First-principles data

Zr4CoPd [P4/mcc], neutral Pd vacancy, 24-atom cell
functional: r2SCAN
density of states N(E) averaged over approximately E_F ± 0.4 eV: 1.100 states/eV per atom

WSTe, neutral Te vacancy defect in a sheet, 48-site supercell, all Δμ = 0 relative to the elemental phases
functional: r2SCAN+rVV10
formation energy: 1.62 eV

HfPdNiAl [No. 164]
functional: r2SCAN
volume per atom: 15.5 Å3/atom

PdNi3 [No. 166], (10-10) surface, d_slab = 5.9 Å
functional: PET-OMat-S (machine-learned potential)
surface formation energy: 1.91 J/m2